Calculated properties

rev-vdW-DF2 gives Sc₂SBr₂ (R3̄m, #166) a ρ of 4.15 g/cm³, a decomposition energy (negative if stable) of -41 meV/atom and a total DOS at the Fermi energy of 0.39 per eV per atom.
r2SCAN meta-GGA predicts that TiNb4Mo3 (P4/mmm) has a ρ of 8.75 g/cm³, a decomposition energy (negative if stable) of 23 meV/atom, a cohesive energy Ec of 5.98 eV/atom and a total DOS at the Fermi energy of 1.02 per eV per atom.
r2SCAN+rVV10 gives Ni₆SbTe₂ (I4mm, #107) a ρ of 9.01 g/cm³, a decomposition energy (negative if stable) of 24 meV/atom, a cohesive energy Ec of 4.29 eV/atom and a total DOS at the Fermi energy of 0.63 per eV per atom.
r2SCAN meta-GGA predicts that Pd13B2 (P-1) has a ρ of 11.01 g/cm³, a decomposition energy (negative if stable) of 17 meV/atom, a cohesive energy Ec of 4.54 eV/atom and a total DOS at the Fermi energy of 0.72 per eV per atom.
r2SCAN meta-GGA predicts that Pd₂NbAl (P4/mmm, #123) has a ρ of 9.15 g/cm³, a decomposition energy (negative if stable) of 13 meV/atom, a cohesive energy Ec of 5.18 eV/atom and a total DOS at the Fermi energy of 0.58 per eV per atom.
r2SCAN meta-GGA gives CaNi₃Cu₂ (P6/mmm, #191) a ρ of 6.92 g/cm³, a decomposition energy (negative if stable) of 11 meV/atom, a cohesive energy Ec of 4.05 eV/atom and a total DOS at the Fermi energy of 0.71 per eV per atom.
r2SCAN meta-GGA gives Sc₂GaTe (Cmcm, #63) a ρ of 5.28 g/cm³, a decomposition energy (negative if stable) of 3 meV/atom, a cohesive energy Ec of 4.31 eV/atom and a total DOS at the Fermi energy of 0.69 per eV per atom.
r2SCAN+U gives Ba₂YFe₃O₈ (P4/mmm, #123) a ρ of 6.00 g/cm³ and a decomposition energy (negative if stable) of 1 meV/atom.
r2SCAN meta-GGA gives TmMoO₄Cl (C2/m, #12) a ρ of 5.20 g/cm³ and a decomposition energy (negative if stable) of -26 meV/atom.
r2SCAN+U gives CrSbO4 (I41md) a ρ of 6.08 g/cm³ and a decomposition energy (negative if stable) of -120 meV/atom.
r2SCAN+rVV10 gives sillimanite (Al₂SiO₅) a ρ of 3.26 g/cm³, a decomposition energy (negative if stable) of 17 meV/atom and a cohesive energy Ec of 6.57 eV/atom. In the lab, it shows a density of 3.241 g/cm³ (sillimanite, single crystal, 298 K).
r2SCAN meta-GGA gives Nb₂SnC MAX phase a ρ of 8.26 g/cm³, a decomposition energy (negative if stable) of -34 meV/atom, a cohesive energy Ec of 6.40 eV/atom and a total DOS at the Fermi energy of 0.41 per eV per atom. Experiment gives Nb2SnC (P63/mmc) a density of 8.4 g/cm³.
r2SCAN meta-GGA gives Mg₂Rh₃P (P4₁32, #213) a ρ of 7.22 g/cm³, a cohesive energy Ec of 4.58 eV/atom and a total DOS at the Fermi energy of 0.135 per eV per atom.
r2SCAN+rVV10 gives MgIn₂O₄ (Imma, #74) a ρ of 6.07 g/cm³, a decomposition energy (negative if stable) of 38 meV/atom and a cohesive energy Ec of 4.83 eV/atom.
r2SCAN meta-GGA predicts that TiTaMo (I4mm) has a ρ of 10.75 g/cm³, a decomposition energy (negative if stable) of 65 meV/atom, a cohesive energy Ec of 6.16 eV/atom and a total DOS at the Fermi energy of 1.36 per eV per atom.
r2SCAN+U gives NiPdF6 (R-3) a ρ of 4.94 g/cm³ and a decomposition energy (negative if stable) of -74 meV/atom.
r2SCAN+rVV10 gives Cd3TeSe2 (Fdd2) a ρ of 5.69 g/cm³, a decomposition energy (negative if stable) of 8 meV/atom and a cohesive energy Ec of 2.63 eV/atom.
r2SCAN+rVV10 gives Bi2MgTe4 (R-3m) a ρ of 6.94 g/cm³, a decomposition energy (negative if stable) of 9 meV/atom and a cohesive energy Ec of 2.89 eV/atom.
r2SCAN+D4 predicts that dimorphite (As₄S₃) has a ρ of 3.49 g/cm³ and a decomposition energy (negative if stable) of 13 meV/atom. In the lab, As4S3 (Pnma) shows a density of 3.58 g/cm³ (dimorphite).
r2SCAN meta-GGA predicts that Hg₂SeS (P4̄m2, #115) has a ρ of 7.66 g/cm³, a decomposition energy (negative if stable) of 23 meV/atom, a cohesive energy Ec of 1.83 eV/atom and a total DOS at the Fermi energy of 0.01 per eV per atom.
r2SCAN meta-GGA gives Cu₂HgGeSe₃S (Cm, #8) a ρ of 6.22 g/cm³, a decomposition energy (negative if stable) of 11 meV/atom and a cohesive energy Ec of 3.15 eV/atom.
r2SCAN+rVV10 gives AgAl3As2Te2 (C2) a ρ of 4.70 g/cm³, a decomposition energy (negative if stable) of 81 meV/atom and a cohesive energy Ec of 3.61 eV/atom.
rev-vdW-DF2 predicts that Ca₂Tl₂N (P3̄m1, #164) has a ρ of 7.13 g/cm³, a decomposition energy (negative if stable) of -35 meV/atom and a total DOS at the Fermi energy of 0.30 per eV per atom.
r2SCAN meta-GGA predicts that Pd₃Zn₁₀ (Cm, #8) has a ρ of 8.76 g/cm³, a decomposition energy (negative if stable) of 7 meV/atom, a cohesive energy Ec of 2.42 eV/atom and a total DOS at the Fermi energy of 0.26 per eV per atom.